Calculated properties

Crystal & Case & Theory & Remark & Result \\
\hline
a free-standing (001) film of 6 cation layers cut from polar orthorhombic (Pca21) Hf0.5Zr0.5O2 & polar axis c, Hf and Zr in alternate planes, 1×2 cell, with 2 × (OH⁻ added on the positive face and H⁺ added on the negative face), doped with 2 La for Hf and 1 O vacancy per 53 Å² cell, dopants in the middle layers & r2SCAN+rVV10 & not checked against measurements; includes a rearrangement of a face & La dissolution energy from hexagonal-phase La$_2$O$_3$, with monoclinic HfO$_2$ as by-product 0.177 eV per La \\
freestanding anatase (I41/amd) TiO$_2$ (101) slab with 6 cation layers & 2×1 cell, bare, doped with 1 La for Ti and 1 interstitial H per 39 Å² cell, dopants in the outermost cation layer & PBEsol on r2SCAN+rVV10 geometries & not checked against measurements & solution energy (taking up hexagonal La2O3 and H2O and giving off rutile TiO2) 0.007 eV per La; ΔE$_{vac}$(doped) − ΔE$_{vac}$(undoped) with ΔE$_{vac}$ taken as dopant-side face minus far face -2.18 eV \\